1. hexagonal Pd$_{6}$AlSn$_{2}$ in P-62m, Zn-for-Sn substitution (Zn$_{Sn}$), x_Zn = 25%: rev-vdW-DF2 electronic density of states near the Fermi level (within about 0.4 eV) 0.396 states/eV per atom
2. tetragonal TiAgZnIn in P4mm: DFT (PBEsol) bulk elastic modulus 109 GPa